La3SnSb2 (Immm, no. 71) was studied in HSE06 (remark: doubtful: it includes the strain energy of another functional's geometry), where its energy of formation equals -1.2 eV/atom. The (11-20) surface of TiPtGa (P63/mmc, no. 194) (8.7 Å thick) was studied in PET-MAD-S 1.6 (machine-learned potential), where its surface energy equals 2.0 J/m2. MnNi6Ga (P4/mmm, no. 123) was studied in PBEsol, where its net moment equals 0.6 μB/atom. A neutral Li vacancy (site 1 of 3) in Li3RuO4 (P2/c) (32-atom cell) was studied in GW (G0W0 from r2SCAN), where its theoretical widest gap near the Fermi level equals 1.393 eV and its theoretical gap between filled and empty levels equals 1.393 eV. The (100) surface of YFeCrSi2 (I-4m2, no. 119) (5.8 Å thick) was studied in WC, where its theoretical band gap equals 0.0 eV. Within OFR2, neutral Li_Na in NaLi2AcP2 (P-3m1, no. 164) (54-atom cell, chemical potentials of the pure elements) (remark: doubtful: it includes the strain energy of another functional's geometry) is found to have a defect formation energy of -0.2 eV. A neutral Au vacancy (site 6 of 7) in Pt2Au13 (P-1) (30-atom cell) was studied in PBEsol, where its density of states within about 0.4 eV of the Fermi level equals 0.334 states/eV per atom. Within PBEsol, La4InSnGe4 (P4/m, no. 83) is found to have a volume of 25 Å³/atom. Within HSE06, CsAlC2O6 (P-1, no. 2) is found to have a volume of 13 Å³/atom. Within r2SCAN+rVV10, YPdNiIn (F-43m) is found to have a volume of 18 Å³/atom. Within SevenNet-0 (machine-learned potential), Sb_Hf (site 2 of 3) in Hf3ZrS7Se (P3m1, no. 156) (substituted fraction x = 1/12) (remark: doubtful: it includes the strain energy of another functional's geometry) is found to have a substitution energy of 3.9 eV. The (101) surface of Y5NiAu4 (P4/mmm, no. 123) (6.9 Å thick) was studied in r2SCAN+rVV10, where its work function equals 3.5 eV. Within PET-OMAD-S+D3(BJ) (machine-learned potential), InGa3Te2S2 (Pm, no. 6) is found to have an energy of formation of -0.4 eV/atom. The (100) surface of Ta2NbO6 (P42/mnm) (9.9 Å film) was studied in r²SCAN, where its theoretical band gap equals 0.4 eV. Within LDA, the (110) surface of TiTaNiAu (P4mm) (9.0 Å film) is found to have a density of states within about 0.2 eV of the Fermi level of 0.848 states/eV per atom. Cs4Bi2O5 (Cm, no. 8) was studied in MACE-MPA-0+D3(BJ) (machine-learned potential), where its highest zone-centre vibration of the computed cell equals 596.4 cm⁻¹. Within LDA, neutral V_La in La2Mn3ZnGe4 (P-4m2, no. 115) (30-atom cell, chemical potentials of the pure elements) (remark: doubtful: it includes the strain energy of another functional's geometry) is found to have a defect formation energy of 4.2 eV. Ga_B in Ba2MgB2O6 (R-3m, no. 166) (substituted fraction x = 1/8) was studied in r²SCAN, where its lattice constant a equals 5.423 Å, its lattice constant c equals 16.53 Å, its mean distance from the doped site to its 3 nearest neighbours equals 1.747 Å and its change in volume per atom equals 2.446 %. Within PET-OMat-S (machine-learned potential), PdNi2B (Cmcm, no. 63) is found to have a shear modulus (Hill average) of 56.81 GPa, a Young's modulus (Hill average) of 155.7 GPa, a highest zone-centre vibration of the computed cell of 536.5 cm⁻¹, a Poisson's ratio (Hill average) of 0.370, a longitudinal speed of sound in a polycrystal of 5.458 km/s and a transverse speed of sound in a polycrystal of 2.476 km/s. Within PBEsol, the (010) surface of In3GaN2As2 (Cm, no. 8) (5.7 Å thick) is found to have a theoretical smallest direct gap of 0.782 eV. Within MEAM (force field), the (10-10) surface of TiNi2 (P63/mmc, no. 194) (8.1 Å thick) is found to have a surface energy of 2.7 J/m2. PaCl4 (I41/amd, no. 141) was studied in r²SCAN, where its largest spin moment on one atom equals 1.041 μB. The (100) surface of MgPt2Ni (I4/mmm) (5.9 Å film) was studied in r²SCAN, where its net moment equals 0.3 μB/atom. I substituting for Te in Pd7GaAs2Te2 (I4/mmm) (1 in 4) was studied in AM05 (remark: doubtful: it includes the strain energy of another functional's geometry), where its substitution energy equals 0.4 eV.